Simulation summary

gas-phase reaction ScCl2(NH2) → ScCl2 + NH2 by ωB97M(2)//PBE0-D3(BJ) (remark: not checked against measurements) => bond dissociation enthalpy, ΔH_298 426.1 kJ/mol
amorphous Ga-Zn oxide (Ga:Zn = 2:1), O atom (of a hydroxyl; neighbours Ga at 1.85 Å (which has 4 O), Ga at 1.97 Å (4 O); H at 0.984 Å; 0.98 Å from the defect) at interstitial H (charge -1; as a hydroxyl; nearest metals Ga at 2.5 Å, Ga at 2.5 Å, Zn at 2.9 Å, Ga at 3.0 Å and Ga at 3.2 Å) by HSE06 ΔSCF on r2SCAN geometries (remark: a learned potential made the glass; metals trap two of the electrons, and in HSE06 such forms are almost never as stable as charge +1; includes a lasting rearrangement of the glass; without the cell's charged background, about 0.2 eV higher per unit of positive charge) => O 1s chemical shift in binding energy, referenced to the average of all O sites in the defect-free film 1.56 eV
Mo2C (space group Pbcn), Ru on Mo's site by PBEsol on r2SCAN geometries (remark: not checked against measurements) => E_sol(Ru), μ_Ru = E_bulk(Ru), μ_Mo = E_bulk(Mo) 0.89 eV
interstitial F in amorphous In-Ga oxide (In:Ga = 3:1), mean over sites, Fermi level at the conduction band minimum, against ½F2 by DD-PBE0 (remark: a learned potential made the glass; not checked against measurements) => defect formation energy E^f[X^q] for q = -1 -2.98 eV
bare C54-TiSi2(001), MoF6 adsorbed, 1.57 nm² cell by transition-state theory on rev-vdW-DF2//r2SCAN+rVV10 (remark: not checked against measurements; a lower, reacted state exists; includes a rearrangement of the surface; the adsorbed molecule has a nearly broken bond; the slab has a lower form) => Arrhenius desorption activation energy of the intact molecule at 250 °C 3.63 eV, log10 of the rate constant for non-dissociative desorption in s⁻¹ at 150 °C -25.4, log10 of the rate constant for non-dissociative desorption in s⁻¹ at 250 °C -17.1, log10 of the rate constant for non-dissociative desorption in s⁻¹ at 350 °C -11.5, log10 of the rate constant for non-dissociative desorption in s⁻¹ at 450 °C -7.4
gas-phase reaction Ta((CH3)3CN)(N(CH3)2)3 → Ta(N(CH3)2)3 + (CH3)3CN by r2SCAN+rVV10//PBE0-D3(BJ) (remark: not checked against measurements; a species has a lower, rearranged form) => enthalpy change for the reaction at 298 K 582.0 kJ/mol
bare Ir(111), O atom (bonded to C; O-C 1.14 Å; one of 3 alike) of intact adsorbed Mo(CO)6, coverage 0.98 per nm² by r2SCAN ΔSCF on r2SCAN+rVV10 geometries (remark: not checked against measurements; at best metastable, as a reacted form is lower; a charge-transfer final state, so the main line may lie higher) => chemical shift ΔEb of the O 1s photoelectron line against C-bonded O in Mo hexacarbonyl vapour, on adding the substrate's work function before adsorption -2.04 eV, final-state (screening) part of the O 1s shift (relative to O bonded to C in gaseous hexacarbonylmolybdenum, after adding the adsorbate-free surface's work function) -2.08 eV
magnesium oxide, manganese at the magnesium position (Mn_Mg), q = +2, spin state 2S = 3 by DFT (PBEsol) => onsite force constant Φii of the manganese atom along any direction 25.8 eV/Å²
4-layer stack of GaSe in AbbA BccB AbbA BccB stacking, registry given bottom first, anions in caps by HSE06 on r2SCAN+rVV10 geometries (remark: not checked against measurements) => ⟨φ⟩_2 − ⟨φ⟩_1 (layer averages of the electrostatic potential at the atoms, numbered from the lowest layer) -7.6 mV, ⟨φ⟩_3 − ⟨φ⟩_2 (layer averages of the electrostatic potential at the atoms, numbered from the lowest layer) 16.2 mV, ⟨φ⟩_4 − ⟨φ⟩_3 (layer averages of the electrostatic potential at the atoms, numbered from the lowest layer) -23.5 mV
MIM capacitor stack with an amorphous HfO2 dielectric, W(110) electrodes and 6.2 added O atoms per nm², interface #1 by HSE06 hybrid DFT (remark: one small model of the interface; this method failed its lab check on electron barriers) => hole Schottky barrier height at the metal/oxide interface 4.11 eV
3-layer stack of GaS in AbbA BccB CbbC stacking, registry given bottom first, anions in caps by DFT-LDA (remark: not checked against measurements) => ⟨φ⟩_2 − ⟨φ⟩_1 (layer averages of the electrostatic potential at the atoms, numbered from the lowest layer) -18.3 mV, ⟨φ⟩_3 − ⟨φ⟩_2 (layer averages of the electrostatic potential at the atoms, numbered from the lowest layer) -5.3 mV
rearranged NH2/NH-terminated amorphous Si3N4 after adsorption of 0.9 HCl/nm², simulation cell with a 1.16 nm² cross-section parallel to the surface by r2SCAN+rVV10 (remark: a rebuilt layer, which a real surface needn't reach; one patch of a glass that a learned potential made) => E_vac(modified) − E_vac(unmodified), each relative to the potential deep in the slab -0.02 eV
wurtzite-type Zn0.67Mg0.33O(0001) capacitor with Nb-terminated NbN(111) electrodes at zero bias, rock-salt NbN contacts strained to fit a film 8 cation layers thick, ordered alloy with the less common cation in zigzag chains, single polarization domain by PBEsol with a finer k-mesh on r2SCAN+rVV10 geometries (remark: the same calculation in r2SCAN+rVV10 missed its lab check; an interface reacted; carriers spilled into the film in r2SCAN+rVV10, so barriers and fields reflect a pinned band edge, not the interface; includes any change in the interface's bonding) => electron barrier with polarization pointing away from the electrode minus that with it pointing toward the electrode 0.63 eV
Ge(111), with one H on each top Ge atom, etch step (*Ge)3GeH + HF(g) + NH3(g) → (*Ge)3GeF + H2(g) + NH3(g) (HF replacing H, with NH3 as the proton's relay), 1.25 nm² cell by RPBE//r2SCAN+rVV10 (remark: r2SCAN+rVV10 missed its lab check on barriers) => reaction barrier measured from the adsorbed initial state 1.32 eV, ΔE‡ measured from the separated reactants 1.00 eV, reverse barrier from the adsorbed products 1.34 eV
zincblende cadmium sulfide, aluminum at the cadmium position (Al_Cd) by HSE06 + a hydrogenic model with r2SCAN's band mass (remark: this method missed its lab check) => donor level (+/0) above Ev 2.08 eV, donor level (+/0) below Ec 0.03 eV; vs expt.: CdS (P63mc): defect level below the conduction band 0.03 eV (for Al, donor, on Cd site)
electron-induced dipolar dissociation of gaseous WOCl4(OH2) into O⁻ and WCl4(OH2)⁺ by ωB97M-V//ωB97X-D3(BJ) (remark: not checked against measurements) => thermochemical reaction threshold ΔE(0 K) 12.08 eV